First-principles data

Crystal  Case  Functional  Remark  Infrared intensity lost (per cell, as that of one line of the same height) [km/mol]
β-Si3N4(0001) with 6.0 NH2/nm² and 6.0 NH/nm²  loss peak (mostly the antisymmetric N-H stretch of weakly hydrogen-bonded NH2 bonded to Hf and Si) in the infrared difference spectrum (after less before, reacting groups only, field normal to the surface, 20 cm-1 line width) of the step N-H* + N-HfCl3* → (N)2HfCl2* + HCl (earlier: HfCl4 binds at N-H and loses Cl as HCl), 1.5 nm² supercell  r²SCAN+rVV10  not checked against measurements; the product may have lower forms  9.4
OH-terminated α-cristobalite SiO2(101) with 4.9 single Si-OH groups per nm²  loss peak (mostly the O-H stretch of weakly hydrogen-bonded OH bonded to Si) in the infrared difference spectrum (after less before, reacting groups only, field normal to the surface, 20 cm-1 line width) of the step La-O-H* + Hf(NMe2)4 → La-O-Hf(NMe2)3* + HNMe2 (earlier: LaCp3 binds at O-H and loses Cp as CpH, then H2O replaces the grafted group's Cp with OH, releasing CpH (twice)), 1.6 nm² supercell  r²SCAN+rVV10  not checked against measurements; other bonds also changed, which the equation doesn't show; the product may have lower forms  14
a-InGaZnO4 (6.9 OH/nm²)  loss peak (mostly the O-H stretch of OH bonded to two Zn) in the infrared difference spectrum (after less before, reacting groups only, field normal to the surface, 20 cm-1 line width) of the step O-H* + MoO2Cl2 → O-MoO2Cl* + HCl, 1.2 nm² supercell  r²SCAN+rVV10  not checked against measurements; one small patch, and a learned potential made the glass; the product may have lower forms  22